First-principles data

When NH4⁺-assisted cleavage by F⁻ of the Si–Ge bond in a Si(OH)3-GeH3 cluster representing SiGe in water (associative mechanism, 3 additional explicit waters, preformed etchant complex at 1 mol/L) is calculated with ωB97M-V/C-PCM//B3LYP-D4 (remark: this method missed its lab check), the G(product complex) − G(separated reactants) at 25 °C is -74.2 kJ mol⁻¹. We ran HISS on La on Hf's site in HfZrO4 (space group Pc) (net spin 1 μB at charge 0 and 0 μB at charge -1) (remark: the same atoms are lower as another defect; such values missed their lab check) and found that its photoluminescence linewidth at 0 K for recombination of a conduction-band electron with the defect in charge state 0 is 0.57 eV. We ran r²SCAN on Si on P's site at the In core of the perfect 60° dislocation in InP (space group F-43m) (Burgers vector 1/2⟨110⟩, line along ⟨110⟩, glide plane (111), core structure: glide set, with a 5/7 ring and a single period, one defect per 16.7 Å of line) (remark: not checked against measurements) and found that its Fermi level above the bulk VBM at which the defect in the bulk changes between charge states 0 and -1 is 0.08 eV. We ran r2SCAN+rVV10//rev-vdW-DF2 on SiCl2N(CH3)2(a) → N(CH3)2(a) + SiCl2(a) at the Si-terminated Mo5Si3(110) surface (remark: not checked against measurements) and found that its reaction energy with each species adsorbed separately is -0.49 eV. We ran PBE0-D3(BJ)//ωB97X-D3(BJ) on gaseous NbPhF4 (name: tetrafluoro(phenyl)niobium) (remark: not checked against measurements) and found that its IE_v is 9.65 eV, its adiabatic ionisation potential (AIP) is 9.22 eV, its electron affinity (vertical) is 1.25 eV, its adiabatic electron affinity EA_ad is 1.79 eV and its E(neutral) − E(anion) at the anion's equilibrium geometry is 2.31 eV. When a Bi atom occupying a Zn lattice site in zinc-blende ZnS (space group F-43m, cubic) (μ_i = μ_i(pure element) for every species) is calculated with rev-vdW-DF2 with HSE06 band edges (remark: not checked against measurements), the formation energy with the Fermi level at midgap is 2.68 eV and the most stable charge state with the Fermi level at midgap is 1 e. We ran RPBE ΔSCF on r2SCAN+rVV10 geometries on a surface Ru atom (bonded to 9 Ru, and to N of the adsorbate; 0.1 Å above the adsorbate-free surface's top heavy atom; one of 4 alike) beside intact adsorbed Mo(NtBu)2(NMe2)2 on bare Ru(0001) slab (coverage 0.63 × 10¹⁴ cm⁻²) (remark: its lab check passed, but had no case like this; partly dissociated, with a bond stretched by over 18%) and found that its binding energy of the Ru 3d5/2 photoemission line (zero at the Fermi level, calibrated using one measured line) is 279.76 eV and its XPS chemical shift of Ru 3d5/2 from the substrate component is -0.24 eV. When an O atom (bonded to 2 Ga; to 1 In and 2 Ga without the defect; 3.87 Å from the defect) at interstitial H (charge -1; as a hydroxyl; nearest metals Ga at 2.3 Å, Zn at 2.6 Å, Ga at 2.6 Å, In at 2.8 Å and Zn at 2.9 Å) in amorphous phase of In-Ga-Zn-O with 1:4:1 cation stoichiometry is calculated with r²SCAN (remark: such values missed their lab check; a learned potential made the glass; metals trap two of the electrons, and in HSE06 such forms are almost never as stable as charge +1; includes a lasting rearrangement of the glass), the electric quadrupole coupling constant C_Q of the O-17 nucleus is 5.27 MHz and the asymmetry η_Q of the quadrupole coupling tensor is 0.78. We ran HSE on a pair made of an O atom occupying a C lattice site and a Mg atom occupying a Si lattice site in 4H-SiC (4H polytype, charge -1, spin 1/2, on the hexagonal site of C and the quasi-cubic site of Si, about Cs symmetry, nucleus: Si with 4 C at 1.88 to 1.90 Å, 2.72 Å from the atom with the most spin, mean of 2 alike) (remark: the isotropic part lacks core polarization) and found that its ²⁹Si HFC A_xx (principal value of smallest magnitude) is -30.6 MHz, its ²⁹Si A-tensor principal component of second-largest magnitude is -31.1 MHz and its silicon-29 hyperfine interaction along the principal axis of strongest coupling is -34.8 MHz. When an As vacancy near the pseudomorphic Al0.25Ga0.75As/GaAs(001) interface (z = 2.1 Å into Al0.25Ga0.75As, with z = 0 at interface 1, site surrounded by 1 Al and 3 Ga nearest neighbours) is calculated with HSE (remark: one site in one model; this method missed its lab check), the A_iso(27Al) of the atom with the highest spin population, q = +2 is 161.7 MHz. We ran HSE06 ΔSCF on r2SCAN+rVV10 geometries on an N atom (bonded to 2 C and Zr; one of 2 alike) of intact adsorbed Zr(NMe2)4 on pristine monoclinic ZrO2(-111) (coverage 0.75 × 10¹⁴ cm⁻²) (remark: not checked against measurements; at best metastable, as a reacted form is lower) and found that its N 1s BE shift vs. N bonded to 2 C and Zr in TDMAZ vapor is -0.59 eV. When the etch step *GaCl + HF(g) → *GaCl-F + H (on 1 N) (HF splitting its H-F bond) on GaN(0001), with three Cl for every four top Ga atoms (at a site where one Ga atom starts bonded to N at 1.94, N at 1.95, N at 1.97, Cl at 2.17 Å, 1.05 nm² cell) is calculated with r2SCAN+rVV10 (remark: not checked against measurements; a barrierless path may exist; a higher saddle may lie on the way; the polar slab has an unscreened field; the saddle covers only a later part of the step), the E_a from the adsorbed state is 1.47 eV, the energy of the transition state relative to the isolated reactants is 0.94 eV and the max_(i<j) (E_j − E_i) along the reaction path is 1.47 eV. When an ordered monolayer of the thiol C12H26S (R-SH → RS* + ½ H2, R = dodecyl) on bare WC(0001), ending in W (grafting density 5.47 molecules/nm², 2 per simulation cell) is calculated with rev-vdW-DF2 (remark: this kind of calculation missed its lab check; such tilts were far too large), the mean θ_tilt (tail axis to surface normal) is 28.5 °. When Mg on In's site next to Zn on In's site in bixbyite In2O3 (space group Ia-3) (charge -1, spin 1/2, on the In site with 6 O at a mean 2.18 Å and the In site with 6 O at a mean 2.19 Å, about C1 symmetry, nucleus: In with 6 O at 2.13 to 2.25 Å, 4.8 Å from the atom with the most spin) is calculated with PBEsol on HSE06 geometries (remark: this charge is never the stable one; the isotropic part lacks core polarization), the isotropic part of the ¹¹⁵In hyperfine interaction is -37.6 MHz and the b(¹¹⁵In) (A∥ = a + 2b) is 2.35 MHz. When the etch step (*Si)SiBr3 + Br(g) → *Si• + SiBr4(g) (Br• breaking the last Si-Si back bond; once the site has reacted with 2 HBr) on Si(111), with one H on each top Si atom (1.15 nm² cell) is calculated with RPBE//r2SCAN+rVV10 (remark: r2SCAN+rVV10 missed its lab check on barriers; semilocal DFT tends to lower or remove radicals' barriers; the path was followed in a higher electronic state; without the halogen atom's spin-orbit coupling), the energy of the transition state relative to the isolated reactants is 0.44 eV. We ran r²SCAN on an O atom (bonded to 3 Ga; 3.81 Å from the defect) at interstitial H (charge +1; as a hydroxyl; nearest metals Ga at 2.3 Å, Ga at 2.4 Å, Ga at 2.7 Å, Ga at 2.9 Å and Ga at 3.0 Å) in amorphous Ga-Zn-O with Ga:Zn = 5:1 (remark: not checked against measurements; a learned potential made the glass; without the cell's charged background, about 0.2 eV higher per unit of positive charge; with the core hole its sign may differ) and found that its initial-state O 1s core-level shift (CLS) from the mean O binding energy in the defect-free film is 0.75 eV and its initial-state ΔBE(O 1s) vs. the same atom without the defect is -0.05 eV. We ran HSE06 on r2SCAN+rVV10 geometries on polar orthorhombic (Pca21) HfO2 with Lu on 6.25% of the cation sites and compensating vacancies on 1.56% of the O sites ((111) film at +2% biaxial strain, one quasi-random Hf30Lu2O63 cell, uniform polarization reversal through the tetragonal structure) (remark: not checked against measurements) and found that its transition-state energy for polarization switching, relative to the initial polar state is 52.6 meV per formula unit. We ran optB88-vdW on rev-vdW-DF2 geometries on an ordered monolayer of the amine C8H19N (R-NH2 → RNH2*, R = octyl) on adsorbate-free Ta(110) surface (remark: this kind of calculation missed its lab check) and found that its surface density that minimises the energy per adsorbed molecule (3.72, 4.35 and 5.21 compared) is 3.72 molecules/nm². We ran PW6B95-D3(BJ)//ωB97X-D3(BJ) on the gas-phase proton-transfer reaction SiHCl2NH2 + NH3 → SiCl2(NH2)2 + H2 (remark: the same calculation in ωB97M-V missed its lab check on activation energies) and found that its H(TS) − H(separated reactants) at 298 K on the singlet (S = 0) surface is 124.4 kJ mol⁻¹. When Rh(CH2CHCH2)3(a) → Rh(CH2CHCH2)2(a) + CH2CHCH2(a) on Rh(111) precovered with 7.6 × 10¹⁴ CO/cm² (surface cell area 1.57 nm²) is calculated with r2SCAN+rVV10//rev-vdW-DF2 (remark: the same calculation in rev-vdW-DF2 missed its lab check on clean surfaces' barriers; the path may rise further; any barrier to entering the layer is left out; only an estimate, as no saddle converged; the slab's lower magnetic state isn't used), the saddle-point energy with respect to the gaseous reactant is -2.15 eV. We ran DD-PBE0 on HSE06 geometries on a pair made of a B atom occupying a Mg lattice site and an Al atom occupying a Mg lattice site in cubic magnesium oxide MgO (space group Fm-3m, cubic) (charge +1, spin 1/2, about Cs symmetry, nucleus: Al with 6 O at 1.91 to 2.07 Å, part of the defect, 3.5 Å from the atom with the most spin) (remark: the isotropic part lacks core polarization) and found that its isotropic hyperfine parameter a for ²⁷Al is -1.81 MHz and its ²⁷Al anisotropic hyperfine constant b (A∥ = a + 2b) is 0.53 MHz. When a Ga atom (bonded to 4 O; 3.42 Å from the defect) at an O vacancy holding one H (charge -1; as H on metal; the missing O was bonded to 1 Ga and 2 Zn; nearest metals Zn at 1.5 Å, Zn at 2.1 Å, Ga at 2.7 Å, Ga at 2.9 Å and Ga at 3.4 Å) in amorphous Ga-Zn-O with Ga:Zn = 1:1 is calculated with r²SCAN (remark: not checked against measurements; a learned potential made the glass; metals trap two of the electrons; without the cell's charged background, about 0.2 eV higher per unit of positive charge; with the core hole its sign may differ), the initial-state Ga 1s core-level shift (CLS) from the mean Ga binding energy in the defect-free film is -0.32 eV and the initial-state ΔBE(Ga 1s) vs. the same atom without the defect is -0.14 eV. We ran rev-vdW-DF2 on CH3CH2SH on pristine TaC(100) (not dissociated, surface concentration 0.78E14 cm-2) and found that its length of the shortest adsorbate-to-surface S-Ta bond is 2.69 angstrom. We ran r²SCAN on F on O's site next to Si on La's site in hexagonal La2O3 (space group P-3m1) (charge +2, on the O site with 6 La at 2.73 Å) and found that its mean Bader charge on 2 O atoms at 1.7 Å from the defect centre is -1.56 e, its mean Bader charge on 2 La atoms at 2.9 Å from the defect centre is 2.12 e, its atoms-in-molecules (AIM) charge of one oxygen atom 3.0 Å from the defect's center is -1.56 e, its atoms-in-molecules (AIM) charge of one oxygen atom 3.2 Å from the defect's center is -1.53 e, its mean Bader charge on 2 La atoms at 3.3 Å from the defect centre is 2.12 e and its atoms-in-molecules (AIM) charge of one oxygen atom 3.4 Å from the defect's center is -1.36 e. We ran G0W0@ωB97X-D3(BJ)//ωB97X-D3(BJ) on gaseous YMe3 (name: trimethylyttrium) (remark: not checked against measurements) and found that its binding energy of the occupied level numbered 7 from the HOMO, degenerate sets counted once is 32.5 eV. When an N atom (in C2H6N; bonded to 2 C, and to Ti of the surface; one of 2 alike) of the adsorbed product of the step Hf(NMe2)3* → Hf(NMe2)2* + NMe2* (earlier: Hf(NMe2)4 dissociates at its bond to NMe2) on clean anatase TiO2(101) surface (coverage 0.86 × 10¹⁴ cm⁻²) is calculated with HSE06 ΔSCF on r2SCAN+rVV10 geometries (remark: its lab check passed, but had no case like this; the product may have lower forms), the N 1s core ionization energy (relative to the vacuum level of the surface with no adsorbate, calibrated using one experimental peak) is 403.30 eV. When a Ga atom (bonded to 4 O; 3.59 Å from the defect) at an O vacancy holding one H (charge -1; as H on metal; the missing O was bonded to 3 In and 1 Ga; nearest metals Ga at 2.0 Å, In at 2.3 Å, In at 2.3 Å, In at 2.4 Å and Ga at 2.8 Å) in amorphous phase of In-Ga-Zn-O with 2:3:1 cation stoichiometry is calculated with HSE06 on r2SCAN geometries (remark: such values missed their lab check; a learned potential made the glass; it may ionize in a larger cell; metals trap two of the electrons, and in HSE06 such forms are almost never as stable as charge +1; includes a lasting rearrangement of the glass), the ⁷¹Ga quadrupolar coupling constant C_Q is -7.9 MHz. When crystalline InGaZnO4 (R3m) at a substitutional As doping level of 1.4×10²¹/cm³ (In-site fraction 11.1%) (Ga and Zn each in their own layers, supercell of neutral dopants, lattice constants from undoped r2SCAN, m dopant site) is calculated with r²SCAN (remark: not checked against measurements; another form is close in energy, and other methods may prefer it), the mean linear strain ε_lin if the fixed-cell constraint were released is 0.062 %, the lattice strain parallel to c on releasing the cell constraint is 0.073 %, the basal-plane strain upon cell relaxation is 0.056 %, the lattice strain Δa/a_0 normalised by the number of dopant atoms per unit volume is 0.45 Å^3 and the theoretical lattice-strain contribution to the doping-induced band gap change is -0.007 eV. We ran RPBE on r2SCAN geometries on vacancy-assisted Rh migration in cubic hafnium carbide HfC (space group Fm-3m, cubic) (C sublattice, paired with V_C, rich limits at the elemental references or the onset of spontaneous vacancy formation, other compounds not considered) (remark: the same calculation in r2SCAN missed its lab check; diffusion in real samples may be far faster) and found that its diffusion activation energy at the equilibrium vacancy concentration under Hf-rich conditions is 2.65 eV and its diffusion activation energy at the equilibrium vacancy concentration under C-rich conditions is 3.77 eV. We ran r²SCAN on a pair made of the O self-interstitial and a Hf atom occupying an Al lattice site in α-Al2O3 (space group R-3c, rhombohedral) (most stable configuration of each charge state) (remark: not checked against measurements) and found that its minimum principal component of the elastic dipole tensor, charge state -1, Fermi level at the valence band maximum (positive for expansion) is 18.3 eV, its P_2 (principal elastic dipole components ordered P_1 ≤ P_2 ≤ P_3, positive = expansive), q = -1, E_F = E_VBM is 32.4 eV and its maximum eigenvalue of the elastic dipole tensor P_ij for q = -1 and E_F = E_VBM (positive = expansive) is 38.0 eV. We ran r2SCAN+rVV10 on a C atom (bonded to 3 H and C; one of 2 alike) of intact adsorbed HNEt2 on hydroxylated m-HfO2(-111) slab with 2.3 singly coordinated and 2.3 bridge-bonded OH groups per nm² of surface (coverage 0.76 × 10¹⁴ cm⁻²) and found that its bonded C–H distance is 1.09 angstrom, its interatomic distance between bonded C atoms is 1.52 angstrom and its vertical distance above the highest heavy atom of the adsorbate-free surface is 1.4 angstrom. We ran HSE06 on r2SCAN+rVV10 geometries on nitrogen- and hydrogen-codoped monoclinic ZrO2, space group P21/c, with N on 1.56% and H on 1.56% of anion sites (unstrained Zr32O62NH supercell) (remark: not checked against measurements) and found that its relative energy (polar Pca2_1 phase = 0) is -70.2 meV per formula unit.